germanium (space group Fd3̄m), ordered alloy with Mg on 1 of 16 Ge sites, F4̄3m Ge₁₅Mg cell, zero net charge, (111)[112̄] shear deformation with all other strains free to relax by r2SCAN → separation of the neighboring germanium atoms pulled apart most when sheared to 17.5% strain 2.512 Å, separation of the neighboring germanium atoms pulled apart most when sheared to 21% strain 2.527 Å, separation of the neighboring germanium atoms pulled apart most when sheared to 24.5% strain 2.539 Å, separation of the neighboring germanium atoms pulled apart most when sheared to 25.8% strain 2.545 Å, separation of the neighboring germanium atoms pulled apart most when sheared to 28% strain 2.550 Å, separation of the neighboring germanium atoms pulled apart most when sheared to 31.5% strain 2.560 Å